Crystal & Symmetry & Case & Method & Remark & Result \\
\hline
monoclinic ZrO$_{2}$ & P2$_{1}$/c & Ag incorporated on the Zr sublattice, net magnetization 1 μB (q = -2), 0 μB (q = -3) & HISS & the host also self-traps holes; such barriers missed their lab check, and real ones can be far lower & Marcus barrier for hole capture in charge state -3 0.78 eV \\
corundum (Al$_{2}$O$_{3}$) & - & Hf incorporated on the Al sublattice adjacent to C incorporated on the O sublattice, charge 0, spin 1/2, about C1 symmetry, nucleus: Hf with 5 O at 1.99 to 2.15 Å and 1 C at 2.05 Å, part of the defect, 2.05 Å from the atom with the most spin & DD-PBE0 on HSE06 geometries & - & N↑ − N↓ in the atom's Voronoi cell 0.069 electrons \\
hexagonal La$_{2}$O$_{3}$ & P$\bar{3}$m1 & N incorporated on the O sublattice, net magnetization 2 μB (q = +3), 1 μB (q = +2) & DFT-r2SCAN & one charge is never the lowest (negative U); from an extrapolated curve; such barriers missed their lab check, and real ones can be far lower & classical electron trapping barrier from configuration-coordinate potential energy curves, defect charge +3 before capture 1.17 eV \\
the reaction CH3OH* → CH3* + OH* on Rh(211) precovered with 5.6 Cl per nm² & - & 1.07 nm² cell & r2SCAN+rVV10//rev-vdW-DF2 & the same calculation in rev-vdW-DF2 missed its lab check on clean surfaces' barriers; the slab's lower magnetic state isn't used & energy barrier for the surface reaction from the adsorbed initial state 1.94 eV; reverse activation barrier from the separately adsorbed products 1.76 eV; TS energy vs. gas-phase reactant 1.00 eV; change in apparent activation energy relative to the clean surface, both measured from the gas phase 0.53 eV \\
elementary step Si$_{2}$H$_{6}$* → SiH$_{3}$SiH$_{2}$* + H* on the Si-precovered (15.8 per nm²) Si-terminated PtSi(011) surface, axes b < a < c & - & cell cross-section 1.58 nm^2 & rev-vdW-DF2 & not checked against measurements; the surface itself rearranges; the layer rearranges into a lower form than its reference; an adsorbed state may be short-lived; the search may have missed a lower arrangement of the layer & energy of reaction with all species adsorbed separately -1.32 eV \\
splitting of surface-bound SiHCl into surface-bound SiCl and one hydrogen adatom on the silicon/titanium-terminated (131) face of C54 TiSi$_{2}$ (a-axis shortest, c-axis longest) & - & - & harmonic transition-state theory on r2SCAN+rVV10//rev-vdW-DF2 & the same calculation in rev-vdW-DF2 missed its lab check on barriers; further bonds break past the saddle & log10 k$_{fwd}$ (s⁻¹) at 200 °C 8.3; log10 k$_{fwd}$ (s⁻¹) at 300 °C 9.2; log10 k$_{fwd}$ (s⁻¹) at 400 °C 9.8; log10 of the reverse reaction rate per site in s⁻¹ at unit coverages and 300 °C 12.0 \\
the gas-phase protolysis SiH(CH3)3 + H2 → SiH2(CH3)2 + CH4 & - & - & transition-state theory with Eckart tunneling on ωB97M-V//ωB97X-D3(BJ) & this method missed its lab check on rates & log10 of the high-pressure-limit rate constant (cm³ molecule⁻¹ s⁻¹) at 100 °C -52.6; log10 of the high-pressure-limit rate constant (cm³ molecule⁻¹ s⁻¹) at 200 °C -44.3; log10 of the high-pressure-limit rate constant (cm³ molecule⁻¹ s⁻¹) at 300 °C -38.7; log10 of the high-pressure-limit rate constant (cm³ molecule⁻¹ s⁻¹) at 400 °C -34.7 \\
antipolar HfO$_{2}$ (Pbca, No. 61) with 3.12% N occupancy of the anion positions and 1.56% of the O positions unoccupied to compensate & - & coherent with the polar phase's (111) plane at -2% biaxial strain, in its own energetically preferred orientation, Hf$_{32}$O$_{61}$N$_{2}$ simulation cell & DFT-PBEsol & not checked against measurements & total energy relative to the ferroelectric orthorhombic (Pca2_1) film -13.9 meV per formula unit \\
amorphous In-Ga-Zn oxide (In:Ga:Zn = 1:4:1) & - & Ga atom (bonded to 5 O; to 4 O without the defect; 3.96 Å from the defect) at interstitial H (charge -1; as H on metal; nearest metals Ga at 1.6 Å, Zn at 2.4 Å, Ga at 2.8 Å, Zn at 2.9 Å and Ga at 3.0 Å) & HSE06 on r2SCAN geometries & such values missed their lab check; a learned potential made the glass; usually not the lowest form at this charge & ⁷¹Ga C_Q -12.5 MHz \\
SiO$_{2}$ layer on the 4H-SiC(1$\bar{1}$00) surface & - & C atom (bonded to 4 Si at 1.84 to 1.91 Å; 3.2 Å from the defect's centre; 1.9 Å into the 4H-SiC from the interface) at a C vacancy (charge -2; 3.7 Å into the 4H-SiC from the interface) in a stack & PBEsol ΔSCF on HSE06 geometries & atoms' shifts narrowly missed their lab check; one small model of the interface & C 1s core-level shift relative to the same atom in the defect-free structure -1.02 eV; ΔE$_{B}$^initial(C 1s) vs. the same atom without the defect -0.97 eV; final-state (screening) contribution to the C 1s binding energy shift relative to the same atom in the defect-free structure -0.05 eV \\
Ta-site V in amorphous Ta$_{50}$N$_{32}$O$_{18}$ & - & avg. over sites & DFT-r2SCAN & not checked against measurements; a learned potential made the glass; some hops end in hardly any well; sites were chosen for an easy hop of the host's atom & migration energy for exchange with a neighbouring Ta vacancy 0.97 eV \\
SiH(CH$_{3}$)$_{3}$(ads) → SiH(CH$_{3}$)$_{2}$(ads) + CH$_{3}$(ads) on Cl-covered Ru(0001), initial Cl coverage 5.9 atoms nm⁻² & - & cell cross-section 1.02 nm^2 & r2SCAN+rVV10//rev-vdW-DF2 & the same calculation in rev-vdW-DF2 missed its lab check on clean surfaces' barriers; the barrier may be too high, as the path starts above the reactants' lowest state; any barrier to entering the layer is left out; only an estimate, as no saddle converged & TS energy vs. gas-phase reactant -0.28 eV \\
inward transport of atomic fluorine at the ScSi (010) facet terminated by scandium & - & axes c < a < b, the most weakly bound atom of an adsorbed layer of 10.3 F atoms/nm² (6 per cell), with the others left on the surface, from its most stable site up to 2.15 Å deep to that 2.15 to 4.3 Å deep & BEEF-vdW on rescaled rev-vdW-DF2 geometries & not checked against measurements; metastable, as a structure with another adatom moved lies lower; a whole plane shifted sideways, so it may depend on the slab's size; a lower minimum on the outer side makes the barrier from there higher; the saddle leads to a state with a displaced host atom; the saddle leads to a state with another adatom moved & overall ΔE‡ (no ZPE correction) 1.30 eV \\
the reaction Ir(MeCp)(cod)* + H* → Ir(cod)* + MeCpH* on Ir(100) & - & MeCpH: 1-methylcyclopentadiene, cod: 1,5-cyclooctadiene & rev-vdW-DF2 & this method missed its lab check; the path may rise further; only an estimate, as no saddle converged & activation barrier with respect to the separately adsorbed reactants 0.08 eV \\
antiparallel bilayer of CdCl2 on HfSe2 with its upper layer shifted 5/12 of the cell's long diagonal from AbC CbA stacking & - & ABC notation read from the bottom, anion planes capitalized, common strained lattice, AbC AcB reached at 1/3 & r2SCAN+rVV10 & not checked against measurements & relative energy ΔE (reference: AbC AcB stacking) 8.79 meV per unit cell; interlayer distance between facing atomic planes 3.166 Å; electrostatic potential difference (vacuum above minus vacuum below) 54.3 mV \\
gaseous Ru(EtCp)2 & - & name: bis(ethylcyclopentadienyl)ruthenium & G0W0@ωB97X-D3(BJ)//ωB97X-D3(BJ) & not checked against measurements & binding energy of the occupied level numbered 7 from the HOMO, degenerate sets counted once 12.1 eV; binding energy of the occupied level numbered 8 from the HOMO, degenerate sets counted once 12.4 eV; binding energy of the occupied level numbered 9 from the HOMO, degenerate sets counted once 13.0 eV; binding energy of the occupied level numbered 10 from the HOMO, degenerate sets counted once 13.0 eV; binding energy of the occupied level numbered 11 from the HOMO, degenerate sets counted once 13.4 eV; binding energy of the occupied level numbered 12 from the HOMO, degenerate sets counted once 13.5 eV \\
α-cristobalite SiO2(101) with 4.9 single silanols per nm² & - & band of the O-H stretch of weakly hydrogen-bonded OH bonded to Si (the lower in wavenumber of 2 such; one mode per cell) at the reacting site before the step O-H* + Hf(NEtMe)4 → O-Hf(NEtMe)3* + HNEtMe, 1.6 nm² cell & rev-vdW-DF2 & - & avg. bond length (stretching bonds) 0.981 Å \\
the aqueous cleavage of the Si-Si bond of Si(SiH3)(OH)2-SiH3 (a cluster model of silicon) by HF with HCl & - & 3 further explicit waters, etchant at 1 mol/L, its parts already together, associative path & PBE0-D3(BJ)/SMD//B3LYP-D4 & this method missed its lab check & G$_{rel}$ of the reactant complex (RC) at 25 °C, with the infinitely separated reactants set to zero 8.8 kJ mol⁻¹ \\
bare amorphous InGaZnO$_{4}$ & - & band of the antisymmetric deformation of CH3 bonded to Ga (mixed with the antisymmetric deformation of CH3 bonded to Al; 2 modes per cell) at the reacting site before the step AlMe2* → AlMe* + Me* (earlier: AlMe3 monomer dissociates at its bond to Me), supercell cross-section 1.2 nm² & DFT-PBEsol & such values missed their lab check in r2SCAN+rVV10; one small patch, and a learned potential made the glass & harmonic vibrational frequency (intensity-weighted average) 1378 cm⁻¹ \\
amorphous In-Zn-O with In:Zn = 5:1 & - & O atom (bonded to 3 In and 1 Zn; 3.10 Å from the defect) at an O vacancy (charge 0; the missing O was bonded to 3 In; nearest metals In at 1.6 Å, In at 1.7 Å, In at 2.0 Å and In at 3.8 Å) & HSE06 on r2SCAN geometries & such values missed their lab check; a learned potential made the glass & ¹⁷O NMR quadrupolar coupling parameter C_Q -2.21 MHz \\
otherwise clean Si(001)-2×1, with its top layer of Ge & - & band of the scissor of SiH2 bonded to two Ge (one mode per cell) at the reacting site before the step SiH2* → SiH* + H* (bridging neighbouring atoms of two dimers in one row (Ge and Ge)), 2.4 nm² cell & r2SCAN+rVV10 & - & harm. freq. 908 cm⁻¹; harmonic frequency of the deuterated isotopologue (D replacing H) 657 cm⁻¹ \\
cleavage of the Si–Br bond in the Si(SiH$_{3}$)$_{3}$–Br cluster model of halogen-etched silicon by HF$_{2}$⁻ in aqueous solution & - & no added explicit waters, c(etchant) = 1 mol dm⁻³, via an associative pathway & ωB97M-V/SMD//B3LYP-D4 & this method missed its lab check; rough, as its top isn't a saddle; with so few waters the barrier may be far off & Δ‡G at 25 °C (greatest increase from the reactants or any preceding local minimum) 20.9 kJ mol⁻¹; log10 k (Eyring, per bond, k in s⁻¹, 25 °C, 1 M etchant) 9.1; base-10 logarithm of the second-order rate constant per bond in L/(mol·s) from the Eyring equation at 25 °C and infinite dilution 9.1 \\
near-interface V_O–H defect in the m-HfO$_{2}$(001)/a-SiO$_{2}$ stack & - & z = 1.5 Å into m-HfO$_{2}$, with z = 0 at interface 1 & DFT-HSE06 & one site in one model; the defect moves or rebonds away from this site; includes a wider rearrangement of the stack; not checked against measurements & binding energy (positive if bound) relative to interstitial H 4.7 Å into the monoclinic HfO2 (Fermi level at the CBM of monoclinic HfO2) 0.20 eV \\
wurtzite GaN & - & native N interstitial adjacent to As incorporated on the N sublattice, total magnetic moment 0 μB for q = +1 and 1 μB for q = 0, metastable configuration at q = +1 & DD-r2SCAN + one-dimensional multiphonon theory with HSE06 coupling & the pair isn't bound at some charges; other routes probably dominate; such values missed their lab check badly, and real capture can be far faster & hole capture cross-section σ$_{p}$ at 300 K via direct multiphonon emission, defect charge q = 0 before capture 1.8e-21 cm² \\
bilayer of a-HfO$_{2}$ on top of a-In$_{2}$O$_{3}$ & - & In atom (bonded to 4 O at 2.04 to 2.20 Å and 2 F at 2.30 to 2.37 Å; bonded to the added F; 4.4 Å into the amorphous In2O3 from the interface) at an O vacancy with added 2 F (charge 0; 5.5 Å into the amorphous In2O3 from the interface) in a stack & PBEsol ΔSCF on HSE06 geometries & atoms' shifts narrowly missed their lab check; one small model of the interface; includes a wider rearrangement of the stack & ΔBE(In 3d) vs. the interior mean of defect-free amorphous In$_{2}$O$_{3}$ 0.23 eV; In 3d binding energy shift due to initial-state effects, relative to the line averaged over the interior of the amorphous In$_{2}$O$_{3}$ before the defect is introduced 0.13 eV; final-state relaxation component of the indium 3d photoemission shift from the average line inside the amorphous In$_{2}$O$_{3}$ before the defect is introduced 0.10 eV \\
RhSi & Pnma & Al impurity, element-rich limits at μ$_{i}$ = μ$_{i}$(pure element) or where a vacancy formation energy reaches zero, other compounds neglected & PBEsol on r2SCAN geometries & the same calculation in r2SCAN missed its lab check & Rh-rich equilibrium activation enthalpy of diffusion via V_Si, with its most stable site as the zero of energy 2.39 eV; activation energy for Si-vacancy-mediated diffusion at equilibrium under Si-rich conditions, referenced to the most stable site 4.50 eV \\
amorphous In-Ga-O with In:Ga = 2:1 & - & O atom (neighbours In at 2.13 Å (which has 6 O), In at 2.13 Å (6 O), In at 2.14 Å (5 O), In at 2.45 Å (6 O)), undefected host, quenched structure no. 7 & r2SCAN ΔSCF & not checked against measurements; a learned potential made the glass & ΔBE(O 1s) relative to the O mean in the defect-free film -0.07 eV \\
the gas-phase reaction [Ba(OMe)2]2 → 2 Ba(OMe)2 & - & - & a collision-limit estimate on PBE0-D3(BJ) & not checked against measurements & upper bound on log10(k∞/s⁻¹) at 200 °C -1.7; upper bound on log10(k∞/s⁻¹) at 300 °C 1.9; upper bound on log10(k∞/s⁻¹) at 400 °C 4.5 \\
amorphous mixed oxide of indium, gallium and zinc in the atomic proportions 5:1:6 & - & O atom (bonded to 1 In and 2 Zn; to 1 In, 1 Ga and 2 Zn without the defect; 3.86 Å from the defect) at interstitial H (charge +1; as a hydroxyl; nearest metals In at 2.6 Å, Zn at 2.7 Å, In at 2.8 Å, In at 2.8 Å and Ga at 2.9 Å) & HSE06 on r2SCAN geometries & such values missed their lab check; a learned potential made the glass & ¹⁷O NMR quadrupolar coupling parameter C_Q 5.48 MHz \\
amorphous mixed oxide of indium, gallium and zinc in the atomic proportions 4:1:1 & - & O atom (neighbours Ga at 1.83 Å (which has 4 O), Zn at 2.02 Å (4 O), In at 2.09 Å (5 O); 2.58 Å from the defect) at an O vacancy (charge +2; the missing O was bonded to 2 In, 1 Ga and 1 Zn; nearest metals Zn at 2.2 Å, Ga at 2.3 Å, In at 2.5 Å, In at 2.5 Å and Ga at 3.2 Å), 1 eV broadening applied, energy calibrant: measured ZnO peak & LAK with a full core hole on r2SCAN geometries & not checked against measurements; a learned potential made the glass; includes a lasting rearrangement of the glass & O K-edge XANES peak height (absolute cross section, peak 1 of 2) 0.98 Mb; O K-edge XAS peak cross-section (peak 2 of 2) 0.39 Mb \\
rock-salt PbSe & Fm$\bar{3}$m & Mg at an interstitial site & DD-RSH-CAM & a further charge may be stable; a lower state may be missing; this method missed its lab check & highest stable charge state 2 e; lowest stable defect charge state 0.00 e \\
amorphous In-Zn-O with In:Zn = 1:1 & - & Zn atom (bonded to 4 O; to 5 O without the defect; 2.32 Å from the defect) at an O vacancy holding one H (charge +1; as H on metal; the missing O was bonded to 1 In and 3 Zn; nearest metals Zn at 2.0 Å, In at 2.2 Å, Zn at 2.3 Å, In at 3.0 Å and Zn at 3.1 Å) & DFT-r2SCAN & such values missed their lab check; a learned potential made the glass; includes a lasting rearrangement of the glass & C_Q (e²qQ/h) of ⁶⁷Zn 25.8 MHz; η (EFG) 0.75 \\